Calculated properties

[rVV10] Ta3TeSe5 (Cm): formation energy from the elements = -0.66 eV/atom
[r2SCAN] LiBaCoH6 (F-43m): formation energy from the elements = -0.42 eV/atom
[HSE06] MnNbZn6 (P4/mmm): formation energy from the elements = -0.09 eV/atom
[PBEsol] TaPd2Al (P6_3/mmc): formation energy from the elements = -0.48 eV/atom
[WC] Zn3Lu4Ga (P4/mmm) (remark: doubtful: it includes the strain energy of another functional's geometry): formation energy from the elements = -0.40 eV/atom
[MACE-MPA-0 (machine-learned potential)] La3YSc2O9 (P3m1): formation energy from the elements = -3.52 eV/atom
[LDA] AuCu2AsSe4 (P-42m): formation energy from the elements = 0.03 eV/atom
[PBEsol] Ni2Sn3 (P-3m1): formation energy from the elements = -0.12 eV/atom